Computed values

Ga2S2Te (space group I41md), Se substituting for Te, 1 in 6 / DFT-HSE06 (remark: doubtful: it includes the strain energy of another functional's geometry) / substitution energy -0.35 eV
Ca3Au8Si3 (space group P-1, #2), Ag atom occupying an Au lattice site (AgAu) (site 4 of 4), 1-in-16 replacement / DFT-HSE06 (remark: doubtful: it includes the strain energy of another functional's geometry) / substitution energy 0.23 eV